Calculated properties

When a W substitutional on Mo (W_{Mo}) (site 1 of 3) in TiMo₃Al₁₂ (space group Cm, No. 8) (1 in every 6 substituted) is calculated with optB88-vdW (remark: doubtful: the average over energy may be far from the value at the Fermi level itself, and can even change the other way), the average DOS within approximately ±0.4 eV of the Fermi level is 0.386 states/eV per atom.
When La4Rh3 (space group I-43d) is calculated with DFT (r2SCAN) (remark: doubtful: the average over energy may be far from the value at the Fermi level itself, and can even change the other way), the average DOS within approximately ±0.4 eV of the Fermi level is 0.554 states/eV per atom.
When a Ru substitutional on Co (Ru_{Co}) in La₃CoBi (space group R3̄m, No. 166) (1 in every 7 substituted) is calculated with r2SCAN+rVV10, the average DOS within approximately ±0.4 eV of the Fermi level is 0.842 states/eV per atom.
We ran vdW-DF2 on Sn3Ge5 (space group Pmm2) and found that its average DOS within approximately ±0.4 eV of the Fermi level is 0.103 states/eV per atom.
We ran rev-vdW-DF2 on BaZrP₂ (space group R3̄m, No. 166) (remark: doubtful: the average over energy may be far from the value at the Fermi level itself, and can even change the other way) and found that its average DOS within approximately ±0.4 eV of the Fermi level is 0.228 states/eV per atom.
When a Ga substitutional on Sn (Ga_{Sn}) (site 2 of 4) in Sn₄Si₃Ge₅ (space group Cm, No. 8) (12.5% Ga-doped) is calculated with DFT (r2SCAN), the average DOS within approximately ±0.4 eV of the Fermi level is 0.122 states/eV per atom.
We ran r2SCAN+rVV10 on a neutral missing Bi atom (V_{Bi}) in Ti₄SnBiN₂ (space group P6̄m2, No. 187) (32 atoms/cell) and found that its average DOS within approximately ±0.4 eV of the Fermi level is 0.608 states/eV per atom.
When a Mn substitutional on Cu (Mn_{Cu}) in lautite (CuAsS) (1 in every 8 substituted) is calculated with DFT-PBEsol, the average DOS within approximately ±0.4 eV of the Fermi level is 0.215 states/eV per atom, the spin polarization ratio near the Fermi energy is -38.73 %, the net spin magnetization integrated over the cell is 4.077 μ_B and the maximum spin magnetic moment on a single atom is 3.465 μ_B.